DFT results

- SrZnSi in P63/mmc: r2SCAN-L formation energy -0.50 eV/atom
- trigonal S$_{4}$Se$_{2}$Ti$_{2}$Zr in P3m1: DFT (LDA) formation energy -1.40 eV/atom
- MgHgSe2 in Pmn21: hybrid DFT (HSE06) formation energy -0.79 eV/atom
- trigonal AsLaZn in P3m1: DFT (r2SCAN) formation energy -1.01 eV/atom
- tetragonal Cu$_{3}$Ir in I4/mmm: PET-MAD-S 1.6 (machine-learned potential) formation energy 0.09 eV/atom
- hexagonal Cd$_{2}$Sc in P6/mmm: hybrid DFT (HSE06) (remark: doubtful: it includes the strain energy of another functional's geometry) formation energy -0.25 eV/atom
- K2GaBC2 in C2/m: hybrid DFT (HSE06) formation energy 0.47 eV/atom
- orthorhombic BiInO$_{4}$ in Cmcm: r2SCAN+rVV10 formation energy -1.13 eV/atom
- CuSnGe2O6 in R3: DFT (LDA) formation energy -1.65 eV/atom
- tetragonal K$_{2}$Se$_{4}$TaTl in I$\bar{4}$2m: DFT (r2SCAN) formation energy -1.12 eV/atom
- rhombohedral La$_{2}$MgO$_{6}$Sn in R$\bar{3}$: DFT (LDA) formation energy -3.13 eV/atom
- orthorhombic Ag$_{2}$Al in Cmmm: PET-MAD-S 1.6 (machine-learned potential) formation energy -0.01 eV/atom
- tetragonal CuNiRu$_{2}$ in P4mm: MS1 formation energy 0.17 eV/atom
- monoclinic BiInS$_{4}$ in P2/c: rSCAN (remark: doubtful: it includes the strain energy of another functional's geometry) formation energy -0.29 eV/atom
- triclinic O$_{4}$RbSe in P$\bar{1}$: DFT (r2SCAN) (remark: doubtful: it relaxed to a cell whose proportions differ from the given one's by over 8%) formation energy -1.02 eV/atom
- BTaO4 in F-43m: DFT (r2SCAN) formation energy -2.73 eV/atom
- tetragonal AuSbSr$_{2}$ in P4/mmm: DFT (r2SCAN) formation energy -0.98 eV/atom
- tetragonal Cl$_{4}$I$_{2}$Na$_{2}$Te in I4/m: SevenNet-0+D3(BJ) (machine-learned potential) formation energy -1.17 eV/atom
- Cs3NaW2O8 in P-3m1: WC (remark: doubtful: it includes the strain energy of another functional's geometry) formation energy -2.21 eV/atom
- rhombohedral LiPSn in R$\bar{3}$m: r2SCAN+D3(BJ) (remark: doubtful: it includes the strain energy of another functional's geometry) formation energy -0.43 eV/atom
- trigonal HNSr$_{2}$ in P$\bar{3}$m1: DFT (r2SCAN) formation energy -0.72 eV/atom
- TiMoRu3Ni3 in P4mm: mBEEF formation energy -0.21 eV/atom
- trigonal La$_{2}$O$_{3}$Y in P$\bar{3}$m1: rSCAN formation energy -3.15 eV/atom
- orthorhombic C$_{3}$SiTa$_{4}$ in Pmm2: DFT (PBEsol) formation energy -0.09 eV/atom
- tetragonal Bi$_{2}$Cs$_{2}$PbSr in P$\bar{4}$m2: hybrid DFT (HSE06) formation energy -0.57 eV/atom
- trigonal CdMg$_{2}$S$_{6}$Zn$_{3}$ in P3m1: DFT (r2SCAN) formation energy -1.17 eV/atom
- orthorhombic InMoO$_{4}$ in Cmmm: DFT (r2SCAN) formation energy -1.96 eV/atom
- rhombohedral GeOTi$_{2}$ in R3m: DFT (r2SCAN) formation energy -1.45 eV/atom
- Na2BaPtO4 in I-4m2: MACE-MPA-0 (machine-learned potential) formation energy -1.56 eV/atom
- trigonal AlAsIn$_{2}$Sb$_{2}$ in P3m1: r2SCAN+D3(BJ) (remark: doubtful: it includes the strain energy of another functional's geometry) formation energy -0.27 eV/atom
- tetragonal C$_{4}$Hf$_{3}$Ti in P4/mmm: hybrid DFT (HSE06) formation energy -1.00 eV/atom
- MgPb4Te4Se in C2/m: DFT (r2SCAN) formation energy -0.63 eV/atom